Computed values

* tetragonal Lu-Pb compound LuPb2 [#139]: HISS density of electronic states g(E) within roughly 0.2 eV on either side of the Fermi level 0.667 states/eV per atom, mean magnitude of the group velocity on the Fermi surface 8.558 10⁵ m/s
* (10-11)-oriented rhombohedral Fe-Pt compound Fe7Pt6 surface [#166], 4.1 Å film: DFT-PBEsol density of electronic states g(E) within roughly 0.2 eV on either side of the Fermi level 1.175 states/eV per atom, spin polarisation in the vicinity of the Fermi level -59.81 %, largest local spin magnetic moment μ_spin 3.096 μ_B
* (0001)-oriented hexagonal Mg-Ga compound MgGa2 surface [#194], 6.8 Å film: mBEEF (remark: doubtful: the cells may differ in a second way, such as a distortion that only some of them made, so their differences needn't come from the stated change) density of electronic states g(E) within roughly 0.2 eV on either side of the Fermi level 0.388 states/eV per atom
* beta-MoGe2 [#139]: SCAN+rVV10 density of electronic states g(E) within roughly 0.2 eV on either side of the Fermi level 0.157 states/eV per atom, mean magnitude of the group velocity on the Fermi surface 4.213 10⁵ m/s
* (001)-oriented orthorhombic Ir-Al compound IrAl3 surface [#63], 12.7 Å film: DFT-PBEsol density of electronic states g(E) within roughly 0.2 eV on either side of the Fermi level 0.424 states/eV per atom
* tetragonal CeSi2 (cerium silicide) [#141], (110) surface, 10.0 Å film: BEEF-vdW (remark: doubtful: the average over energy may be far from the value at the Fermi level itself, and can even change the other way) density of electronic states g(E) within roughly 0.2 eV on either side of the Fermi level 2.251 states/eV per atom
* tetragonal ZrFe4Si2 (zirconium iron silicide) [#136], (100) surface, 6.8 Å film: DFT-PBEsol density of electronic states g(E) within roughly 0.2 eV on either side of the Fermi level 0.833 states/eV per atom, spin polarisation in the vicinity of the Fermi level -1.23 %, largest local spin magnetic moment μ_spin 2.182 μ_B
* (010)-oriented monoclinic In-Sn-Bi compound InSn3Bi surface [#11], 6.0 Å film: DFT-PBEsol density of electronic states g(E) within roughly 0.2 eV on either side of the Fermi level 0.451 states/eV per atom